Simulation summary

formula	space group	system	method	remark	result
chromium chloride (CrCl3)	-	atomically thin sheet	DFT-r2SCAN	-	average in-plane Young's modulus of the sheet 39.18 N/m; maximum site-projected spin moment 2.961 μ_B
gadolinium ruthenium boride (GdRu2B2)	Fddd	-	PBEsol+SOC	-	total magnetic moment per atom 1.39 μB/atom
lanthanum titanium iridium germanide (La2TiIr4Ge3)	P-4m2	neutral Ir_i center, 30-atom cell, from the pure elements	MACE-MPA-0 (machine-learned potential)	-	defect formation energy 2.42 eV
potassium silver fluoride (KAgF2)	Pmma	-	DFT-PBEsol	doubtful: the cell and its end members may not have kept one structure	AgF–KF mixing energy (P63/mmc endmembers as reference) 49.42 meV/atom
lead oxide (PbO)	P212121	(001)-oriented surface, 13.0 Å film	r2SCAN+rVV10	-	ionization energy 4.72 eV
barium mercury antimonide (Ba2HgSb2)	Cmc21	(100)-oriented surface, 4.9 Å film	DFT-HSE06	-	calculated Eg^dir 1.570 eV
indium aluminum phosphide (InAl3P4)	Pm	Si_Al center (site 2 of 3), 1 in 12	vdW-DF2	doubtful: it includes the strain energy of another functional's geometry	substitutional energy 2.64 eV
NiIn2Te4	I-4	Cu substituting for Ni, 1 in 5	DFT-PBEsol	doubtful: the cells may be in different spin or electronic states, so their differences needn't come from the stated change	substitutional energy -0.20 eV